DFT results

zirconium monocarbide (Fm3̄m, #225), in tension along [100], other stresses relaxed | r²SCAN (remark: past the first instability in r2SCAN) | length of the most stretched Zr–C bond at 25% tensile strain: 2.945 Å | length of the most stretched Zr–C bond at 27.5% tensile strain: 3.004 Å